## CaLaGa₃S₇ (space group P2₁, #4), Si incorporated on the Ga sublattice (Si_Ga), 2a position (0.45, 0.5, 0.9), optimal growth conditions for forming this defect
r2SCAN with HSE06 band edges results
defect formation energy ΔH_D,q (q = +1, E_F = E_V): -1.52 eV
defect formation energy ΔH_D,q (q = -1, E_F = E_V): 3.61 eV

## β-strontium imide, C incorporated on the N sublattice (C_N)
r2SCAN with HSE06 band edges results
no. of unpaired e⁻ (charge +3): 0.00
no. of unpaired e⁻ (charge +2): 1
no. of unpaired e⁻ (charge +1): 0.00
no. of unpaired e⁻ (charge 0): 1
no. of unpaired e⁻ (charge -1): 0.00

## Cu₅As₂ (space group Ibam, #72), (021)-oriented surface, terminated by 2 Cu, with CuAs₂ beneath
DFT (r2SCAN) results
mean tensile surface stress (τ_11 + τ_22)/2: 0.8 N/m

## CsErZnSe₃ (space group Cmcm, #63), Cs monovacancy (V_Cs)
r2SCAN+rVV10 with HSE06 band edges results
remark: further charges may be stable; 4f levels left out
(0/-) level relative to the valence band maximum: 0.17 eV
(0/-) level's depth below the conduction band minimum: 2.87 eV

## Ag2InAlSe4 (space group I-4), Si on Al's site, in the growth that favours it most
r2SCAN+rVV10 with HSE06 band edges results
E_form (E_F at midgap): 0.47 eV

## CaAcAgTe₃ (space group P2₁/m, #11)
r2SCAN+rVV10 with HSE06 band edges results
p-type pinning energy E_pin(p) − E_VBM: 0.41 eV
n-type pinning energy below the conduction band minimum: 0.23 eV

## stannite CuZn₂GaS₄, S monovacancy (V_S)
r2SCAN with HSE06 band edges results
E_ZPL (electron capture, initial charge +2): 1.75 eV
reorganisation energy λ for electron capture by a centre of charge +2: 1.23 eV
mean phonon energy ħω for electron capture at q = +2: 16 meV
lower limit on the Huang–Rhys factor for electron capture by a center of charge +2: 76.3
classical barrier for nonradiative electron capture in the +2 charge state: 0.05 eV

## BiCuPdSe₃ (space group P2₁2₁2₁, #19), Cu monovacancy (V_Cu)
DD-RSH-CAM results
(0/-) level relative to the valence band maximum: 0.01 eV
(0/-) level's depth below the conduction band minimum: 1.02 eV